First-principles data

r²SCAN+rVV10 predicts that the reaction Cl(g) → Cl(surface) on initially bare Al(111), after adsorbing 14.5 Cl per nm² (0.83 nm² cell) (remark: this method missed its lab check; a rebuilt layer, which a real surface needn't reach) has a coverage-averaged reaction energy, 0 → this coverage of -3.63 eV. r²SCAN+rVV10 predicts that the reaction OH(surface) + HF(g) → F(surface) + H2O(g) on hydroxylated monoclinic HfO2(-111), with 2.3 terminal OH and 2.3 bridging OH per nm², after replacing 1.5 OH per nm² by F (1.31 nm² cell) (remark: not checked against measurements) has a coverage-averaged reaction energy, 0 → this coverage of -0.58 eV and an average ΔE of reaction over the coverage range from 0.8 per nm² to the present coverage of -0.56 eV. HSE06//r²SCAN+rVV10 gives the reaction H(g) → H(surface) on initially bare Si(111), with adatoms and rest atoms (2×2), after adsorbing 15.6 H per nm² (1.53 nm² cell) (remark: r2SCAN+rVV10 missed its lab check on metals; a rebuilt layer, which a real surface needn't reach) a coverage-averaged reaction energy, 0 → this coverage of -2.79 eV. RPBE//r²SCAN+rVV10 predicts that the reaction HCl(g) → Cl(surface) + 1/2 H2(g) on Cu(100) slab, initially bare, with Cl surface coverage of 1.0 atoms per square nanometre (surface unit cell of 1.01 nm²) (remark: r2SCAN+rVV10 missed its lab check) has a coverage-averaged reaction energy, 0 → this coverage of -0.73 eV.